When an O atom (bonded to 1 In, 1 Ga and 1 Zn; 3.48 Å from the defect) at an O vacancy holding one H (charge +1; as H on metal; the missing O was bonded to 2 Ga and 2 Zn; nearest metals Ga at 1.8 Å, Ga at 1.9 Å, Zn at 2.6 Å, Zn at 3.3 Å and Zn at 3.6 Å) in low-density amorphous InGaZnO<sub>4</sub> (5.24 g/cm³) is calculated with r²SCAN (remark: not checked against measurements; a learned potential made the glass; without the cell's charged background, about 0.2 eV higher per unit of positive charge; with the core hole its sign may differ), the O 1s XPS binding energy shift (initial-state approximation) referenced to the mean of all O sites in the defect-free film is -0.43 eV and the initial-state O 1s core-level binding energy shift relative to the same atom in the defect-free structure is -0.09 eV.